Calculated properties

| Crystal | Case | Theory | Remark | Lower limit of log10 of the uptake rate on TaN(100) over that on SiO2 (150 °C) | Lower limit of log10 of the uptake rate on TaN(100) over that on SiO2 (250 °C) | Lower limit of log10 of the uptake rate on TaN(100) over that on SiO2 (350 °C) | Upper limit of log10 of the uptake rate on TaN(100) over that on SiO2 (150 °C) | Upper limit of log10 of the uptake rate on TaN(100) over that on SiO2 (250 °C) | Upper limit of log10 of the uptake rate on TaN(100) over that on SiO2 (350 °C) |
|---|---|---|---|---|---|---|---|---|---|
| bare cubic TaN(100), distorted versus amorphous SiO2 with 4.1 OH per nm² | initial uptake of tricarbonyl(1,3-cyclohexadiene)ruthenium with no inhibitor, gas-phase precursor at a pressure of 10 Pa | transition-state theory on optB88-vdW//r2SCAN+rVV10 (no better than guessing on published processes) | r2SCAN+rVV10 missed its lab check on sticking probabilities; first steps on ideal surfaces, not a film's selectivity; one patch of a glass that a learned potential made; the limits are for a further step that takes 1 s or no time; the slab has a lower form; this approach missed its lab check on selectivity; uptake on SiO2 may be too low; uptake on TaN(100) may be too high | 1.5 | 2.3 | 2.8 | 10.0 | 10.7 | 9.7 |